Within r2SCAN, LaGeBO5 stillwellite (P3_1, No. 144) is found to have a largest longitudinal e of 0.27 C/m², a largest longitudinal d of 2.2 pC/N, a largest shear d of 4.5 pC/N, a size of hydrostatic d of 0.8 pC/N, a largest longitudinal g of 21.6 mV m/N and a largest thickness coupling k2 of 0.3 %.